{"formula": "O*-assisted conversion of Mo(acac)2* to Mo(CH3C(O)CHC(CH2)O)(acac)* + OH* on Mo(321)", "case": "acac: acetylacetonate", "xc": "rev-vdW-DF2", "remark": "this method puts whole depositions too far uphill", "reaction energy (each species adsorbed separately) [eV]": -0.03}
{"formula": "HCl adsorbed at the bare (0001) face of β-Si3N4", "case": "molecular adsorption, coverage 0.67 nm⁻²", "xc": "RPBE-D3//r2SCAN+rVV10", "remark": "not checked against measurements; the surface is metastable, as it has a lower form; at best metastable, as a reacted form is lower in r2SCAN+rVV10", "adsorption energy (negative if bound) [eV]": -0.57}
{"formula": "reaction in water with H2O and Nb(O)(OH)2(NHNb(O)(OH)2) as reactants and Nb(O)(OH)2(NH2) and Nb(O)(OH)3 as products", "case": "undissociated solutes at 1 mol L⁻¹ in pure water, no explicit solvent molecules", "xc": "LC-ωPBE-D3(BJ)/SMD//B3LYP-D4", "remark": "checked against only a few measurements", "Gibbs energy of reaction at 25 °C [kJ/mol]": -65.9}
{"formula": "atomic H adsorbed on Al-terminated θ-CuAl2(001) precovered with 13.7 O per nm²", "case": "slab cell with a surface area of 1.46 nm²", "xc": "optB88-vdW//rev-vdW-DF2", "remark": "the same calculation in rev-vdW-DF2 missed its lab check on clean surfaces; the surface itself rearranges; the layer rearranges into a lower form than its reference; the layer has a lower arrangement that the search missed; may include a further rebuilding of the surface", "formation energy (against H2(g)) [eV]": -0.28, "change in adsorption energy from the clean surface (positive if weaker) [eV]": -0.14}
{"formula": "α-quartz silica", "sg": "P3_221", "case": "nearest-neighbor C_{O}–S_{O} pair, charge 0, C1 symmetry, atom: the defect's C, with 1 S and 2 Si as neighbours", "xc": "DFT-r2SCAN", "single-atom (Einstein) wavenumber (stiffest axis, with all other atoms held) [cm-1]": 1003, "single-atom (Einstein) wavenumber (middle axis, with all other atoms held) [cm-1]": 755, "single-atom (Einstein) wavenumber (softest axis, with all other atoms held) [cm-1]": 358}
{"formula": "amorphous-phase In2O3", "case": "In atom (bonded to 5 O; 3.35 Å from the defect) at an O vacancy holding two H (charge 0; as two H on metals; the missing O was bonded to 4 In; nearest metals In at 2.0 Å, In at 2.1 Å, In at 2.9 Å, In at 3.2 Å and In at 3.6 Å)", "xc": "HSE06 on r2SCAN geometries", "remark": "such values missed their lab check, which had only other elements; a learned potential made the glass; the structure isn't a minimum in HSE06", "quadrupole coupling C_Q of ¹¹⁵In [MHz]": 254}
{"formula": "bare Si(100), with buckled dimers (p(2×2))", "case": "band of the Si-Si stretch of Si bonded to three C and Si (mixed with the motion of the slab's own bonds; one mode per cell) at the reacting site after the step SiMe3Cl → SiMe3* + Cl*, 1.2 nm² cell", "xc": "DFT-PBEsol", "remark": "the product may have lower forms", "mean length of the stretching bonds [Å]": 2.360}
{"formula": "gaseous Ni(CO)(PF3)", "case": "name: carbonyl(trifluorophosphine)nickel", "xc": "ωB97M-V//ωB97X-D3(BJ)", "C 2p share of the extra electron's orbital in the relaxed anion [%]": 34, "P 3p share of the extra electron's orbital in the relaxed anion [%]": 26, "O 2p share of the extra electron's orbital in the relaxed anion [%]": 11, "F 2p share of the extra electron's orbital in the relaxed anion [%]": 4, "share of the extra electron's orbital in the relaxed anion that lies outside the free atoms' occupied shells [%]": 19, "root-mean-square radius of the extra electron's orbital in the relaxed anion [Å]": 2.3}